First-principles data

Compound & System & Theory & Result \\
\hline
the second transition state in the aqueous cleavage of the Al-As bond of Al(OH)2(H2O)-AsH2 (a cluster model of AlAs) by HF & 3 further explicit waters, etchant at 1 mol/L, a path on which the metal first binds the new group; at this point: 2 H transfers & B3LYP-D4/C-PCM & Al-As distance (bond to the leaving group) 2.474 Å; magnitude of the imaginary frequency 1151 cm-1 \\
INT2 for Al–As cleavage by HCl in the AlAs cluster model AlCl2(H2O)-AsH2 in aqueous solution & 3 further explicit waters, etchant at 1 mol/L, its parts already together, a path on which the metal first binds the new group; at this point: with the bond whole and a new group other than water on the metal & B3LYP-D4/C-PCM & Al-As distance (bond to the leaving group) 2.700 Å \\